Calculated properties

Formula, Case, Theory, Remark, Result
amorphous SiO2 with 4.1 OH per nm², "MoCl5 adsorbed on a full inhibitor layer of benzotriazole (bound by benzotriazole + OH* → C6H4N3* + H2O; 2.1 per nm²), less one molecule per cell,, 1.45 nm² cell, gas at 10 Pa", transition-state theory on r2SCAN+rVV10, not checked against measurements; one patch of a glass that a learned potential made; the reference layer relaxed to a lower form; the slab has a lower form; with estimated vibrations, "log10 of the fractional coverage of physisorbed or chemisorbed intact molecules in equilibrium with the gas at 400 °C, not counting reactions -6.4"
α-GaN, "substitutional O impurity at the N site, charge state +1, free-carrier scattering neglected, defect concentration 1 × 10²⁰ cm⁻³, directionally averaged", r2SCAN + T-matrix and Boltzmann transport, this method missed its lab check on dopants that give free carriers; the defect's scattering is probably a little low, lattice thermal conductivity κL at 300 K for a boundary mean free path of 20 nm 19.3 W m⁻¹ K⁻¹; lattice thermal conductivity κL at 300 K for a boundary mean free path of 100 nm 51.1 W m⁻¹ K⁻¹; lattice thermal conductivity κL at 300 K for a boundary mean free path of 1000 nm 115 W m⁻¹ K⁻¹
gas-phase reaction GaEt3 + HF → GaEt2F + C2H6, -, r2SCAN-D4//PBE0-D3(BJ), -, reaction enthalpy at 298 K -136.7 kJ/mol
"the aqueous conversion of [W(OH)5(H2O)]⁻ (distorted octahedral, triplet) to [WO(OH)3]⁻ (square planar, singlet)", balanced by liquid water, r2SCAN-D4/SMD//B3LYP-D4 with no outer waters, not checked against measurements, "standard Gibbs energy change (ΔG°, 25 °C) -7.7 kJ/mol"
Bi on Cl's site in free-standing monolayer BiOCl, -, HSE06 hybrid DFT, such values missed their lab check, "acceptor level (0/-) above Ev 2.49 eV; acceptor level (0/-) below Ec 1.28 eV; Fermi-level position of the 0/-1 charge-state transition, with the vacuum level as zero -5.69 eV; double acceptor level (-/2-) above Ev 2.80 eV; double acceptor level (-/2-) below Ec 0.97 eV; Fermi-level position of the -1/-2 charge-state transition, with the vacuum level as zero -5.38 eV"
amorphous In-Ga oxide (In:Ga = 1:5), "Ga atom (bonded to 4 O at 1.82 to 1.87 Å) (the higher in coupling of 2 such), defect-free, quenched sample 2", r2SCAN meta-GGA, such values missed their lab check; a learned potential made the glass, ⁷¹Ga quadrupole coupling C_Q (eQV_zz/h) 21.2 MHz; ηQ 0.37
the gas-phase dissociative ionization e⁻ + MoCp2H → MoCpH⁺ + Cp + 2 e⁻, -, ωB97M-V//ωB97X-D3(BJ), not checked against measurements, reaction threshold energy from thermochemistry at 0 K 11.26 eV
HfO₂/SiO₂ bilayer on (001) silicon, model's 6 O atoms bonded to one Hf and one Si in the amorphous SiO2 on the channel's upper face in a stack, PBEsol on HSE06 geometries, atoms' shifts narrowly missed their lab check; one small model of the interface, "avg. initial-state O 1s CLS w.r.t. the average BE within a-SiO₂ on the upper channel face -0.51 eV; lowest oxygen 1s binding-energy shift without final-state effects, measured from the mean line position inside the amorphous SiO₂ on the channel's upper surface -0.95 eV; maximum O 1s BE shift without core-hole relaxation, w.r.t. the mean inside the a-SiO₂ on the channel's top side -0.14 eV"
single Ru adatom on the Co_0.75Zn_0.25 top layer of Co(0001), -, RPBE, the added element's arrangement is assumed, "shortest interatomic distance to Co at the equilibrium adsorption site (lowest in energy) 2.38 angstrom; Δz from the clean surface's topmost atom, at the most stable binding site 1.43 angstrom; Bader charge q in the most favorable site -0.15 e; abs(ms) of the adatom from Hirshfeld partitioning, lowest-energy adsorption site 2.10 μ_B"
a-InGaO (In:Ga = 3:1), "O atom (of a hydroxyl; neighbours In at 2.18 Å (which has 5 O), In at 2.25 Å (5 O), In at 2.29 Å (6 O); H at 1.007 Å; 1.01 Å from the defect) at interstitial H (charge +1; as a hydroxyl; nearest metals In at 2.5 Å, In at 2.7 Å, In at 2.7 Å, Ga at 2.8 Å and Ga at 2.9 Å)", HSE06 on r2SCAN geometries, such values missed their lab check; a learned potential made the glass; includes a lasting rearrangement of the glass, ¹⁷O quadrupolar coupling constant C_Q -4.26 MHz; ηQ 0.62
gas-phase reaction Ta(vinyl)F4 → TaHF4 + C2H2, -, transition-state theory on CCSD(T)//PBE0-D3(BJ), not checked against measurements, log10[k∞(200 °C)/s⁻¹] -9.1; log10[k∞(300 °C)/s⁻¹] -5.2; log10[k∞(400 °C)/s⁻¹] -2.4
MoOBr4 adsorbed on Mo(110), -, optB88-vdW//rev-vdW-DF2, "the same calculation in rev-vdW-DF2 missed its lab check; some starts fell apart, so it may be short-lived", "adsorption energy E_ads (negative = bound) -6.45 eV; formation energy relative to Mo(s), HBr(g), H₂O(g) and H₂(g) -7.86 eV"
gas-phase reaction Zr(NiPr2)(OMe)3 → ZrH(OMe)3 + iPrN=CMe2, -, transition-state theory on ωB97M-V//PBE0-D3(BJ), not checked against measurements; the saddle lies below the separated products, log10[k∞(200 °C)/s⁻¹] -4.8; log10[k∞(300 °C)/s⁻¹] -1.8; log10[k∞(400 °C)/s⁻¹] 0.4
"a 6-atom Cu cluster on bare CoSi2(111), ending in a Si-Co-Si trilayer", "lowest form found, unreacted with the surface", RPBE, the same calculation in r2SCAN+rVV10 missed its lab check, "binding energy per atom relative to isolated adatoms (positive = bound) -0.52 eV; per-atom energy with the bulk metal as zero -0.09 eV; per-atom atomisation energy of the adsorbed cluster into gas-phase atoms, leaving the clean slab 3.12 eV; energy cost of dividing into two surface-bound clusters with 3 and 3 atoms -0.48 eV"
bare TiN(100), "reaction MoO2Cl2 → MoO2Cl* + Cl* at a full inhibitor layer of pyridine (bound by pyridine → C5H4N* + ½ H2; 4.5 per nm²), less one molecule per cell,, 1.78 nm² cell, gas at 10 Pa", transition-state theory on r2SCAN+rVV10, "not checked against measurements; from a constrained structure, not a true saddle; with estimated vibrations", "lg(k_rev/s⁻¹), T = 400 °C 9.8"
the aqueous cleavage of the Ga-O bond of Ga(OH)2(H2O)-OSi(OH)3 (a cluster model of a silicate of Ga) by water, "3 further explicit waters, in pure water, hydrolysis", PBE0-D3(BJ)/SMD//B3LYP-D4, "this method missed its lab check; rough, as its top isn't a saddle; the metal has fewer neighbors than in many solids, so may react far more easily than its film; the metal may hold too few waters; ωB97M-V's barriers on metals are below measured ones; forms with a further bridge, which can be much lower, were left out", activation free energy at 25 °C (largest rise from the reactants or any earlier minimum) 33.3 kJ/mol; log10 of the reaction rate per bond in 1/s from the Eyring equation for pure water at 25 °C 7.0
"amorphous multicomponent oxide with In, Ga and Zn cations in a mole ratio of 1:3:2", "Ga atom (bonded to 4 O at 1.81 to 1.88 Å) (the higher in coupling of 2 such), no defects, quench #7", HSE06 on r2SCAN geometries, such values missed their lab check; a learned potential made the glass, ⁷¹Ga quadrupole coupling C_Q (eQV_zz/h) -11.5 MHz
gas-phase dipolar dissociation ZnH(NiPr₂) + e⁻ → ZnH⁻ + NiPr₂⁺ (rearranged) + e⁻, -, ωB97M-V//ωB97X-D3(BJ), not checked against measurements, reaction threshold energy from thermochemistry at 0 K 7.36 eV
splitting of Al(CH₃O)(CH₃)₂* into Al(CH₃)₂* and CH₃O* on the Al₃Ta(110) surface with aluminum as the outermost layer, -, r2SCAN+rVV10//rev-vdW-DF2, this method puts whole depositions too far uphill, energy of reaction with all species adsorbed separately 0.70 eV
an isolated pair of neutral K and Au atoms, "lowest electronic state found, relative to the separate atoms", scalar-relativistic PBE0, not checked against measurements, two-body interaction energy at 0.3 Å separation 8618.5 eV; two-body interaction energy at 0.35 Å separation 5796.1 eV; two-body interaction energy at 0.4 Å separation 4006.9 eV; two-body interaction energy at 0.45 Å separation 2834.2 eV; two-body interaction energy at 0.5 Å separation 2056.3 eV; two-body interaction energy at 0.6 Å separation 1156.3 eV
"Si(100)-(2×1), with one H on each dimer atom", "reaction Si-H* + Si2Cl6 → Si-Cl* + SiH(SiCl3)Cl2 (ligand's swap with surface hydrogen; SiCl3 = trichlorosilyl), 1.18 nm² cell", transition-state theory on r2SCAN+rVV10, not checked against measurements, log10 of the gas-surface reaction rate per available site (s⁻¹) at a reactant partial pressure of 1 Torr and 100 °C -14.4; log10 of the gas-surface reaction rate per available site (s⁻¹) at a reactant partial pressure of 1 Torr and 200 °C -11.3; log10 of the gas-surface reaction rate per available site (s⁻¹) at a reactant partial pressure of 1 Torr and 300 °C -9.2; log10 of the gas-surface reaction rate per available site (s⁻¹) at a reactant partial pressure of 1 Torr and 400 °C -7.7; common logarithm of the rate coefficient in s⁻¹ for reaction from the adsorbed state at T = 100 °C -7.7; common logarithm of the rate coefficient in s⁻¹ for reaction from the adsorbed state at T = 200 °C -3.4
"ZrO₂, tetragonal, S.G. P42/nmc, 3.12% of cation sites occupied by Te", "relaxed lattice parameters and positions (zero stress), one Zr₃₁TeO₆₄ SQS, no configurational averaging", DFT-LDA, not checked against measurements, smallest pseudocubic lattice constant 5.039 angstrom; bpc (apc ≤ bpc ≤ cpc) 5.039 angstrom; largest pseudocubic lattice parameter 5.116 angstrom
tetragonal (P42/nmc) Hf0.5Zr0.5O2 with Gd on 6.25% of the cation sites and compensating vacancies on 1.56% of the O sites, "clamped to the polar phase's (001) plane at -1% biaxial strain, in its own lowest orientation, one quasi-random Hf15Zr15Gd2O63 cell", r2SCAN+rVV10, "the tetragonal cell is distorted, and is tetragonal only on average", effective CN of Gd 7.7; average bond length lav of Gd 2.357 angstrom; effective CN of Hf 6.3; average bond length lav of Hf 2.115 angstrom; effective CN of Zr 6.8; average bond length lav of Zr 2.158 angstrom
Si at the (101̄1)[12̄10] symmetric tilt grain boundary in hcp Ru, "taking the place of ruthenium atoms, 1.52 solute atoms per square nanometre", LAK + Landauer transport, the same calculation in r2SCAN missed its lab check on pure metals' clean boundaries; may not be converged, additional specific resistance due to the solute 0.172 fΩ m²; Sharvin-corrected specific resistance 0.460 fΩ m²; mean electron reflection probability 42.8 %; areal Landauer conductance 0.9311 ×10¹⁵ S/m²